{"formula": "Ga₃AuCa", "sg": "I4mm", "xc": "DFT-PBEsol", "density of electronic states g(E) within roughly 0.2 eV on either side of the Fermi level [states/eV per atom]": 0.349, "G_Hill [GPa]": 25.35, "Young's modulus (Voigt–Reuss–Hill average) [GPa]": 67.90, "C11 [GPa]": 101.0, "C12 [GPa]": 32.98, "C13 [GPa]": 70.93}
{"formula": "HfGa2-type Al₂Ti", "case": "(001) plane strained biaxially by +0.75%", "xc": "DFT (LDA)", "density of electronic states g(E) within roughly 0.4 eV on either side of the Fermi level [states/eV per atom]": 0.467}
{"formula": "NbCo2Ir", "sg": "Fm-3m", "xc": "TM", "magnetic moment [μ_B/atom]": 0.8}
{"formula": "ZnSrSi", "sg": "P-6m2", "xc": "DFT-HSE06", "volume per atom [Å^3/atom]": 24}